Calculated properties

| Compound | Space group | Functional | Remark | Result |
|---|---|---|---|---|
| Ga4N2PAs | P3m1 | r2SCAN+SOC | - | ΔE_f -0.2 eV per atom |
| Ti-Mo-W-Al compound Ti4MoWAl6 | C2/m | EAM (force field) | - | bulk modulus K 76 GPa |
| Ca-Pd-Zn-Hg compound Ca4Pd4ZnHg | C2/m | r2SCAN | - | mean distance between the mercury site and the 4 closest atoms 2.777 angstrom |
| La-Ag-Au-Al compound La8AgAuAl2 | I4/mmm | r2SCAN | without LO-TO splitting | ω_max(Γ) 220 cm⁻¹ |